First-principles data

With r²SCAN, we obtain for AgCu₂Sn in #160 a density of electronic states g(E) within roughly 0.2 eV on either side of the Fermi level of 0.212 states/eV per atom.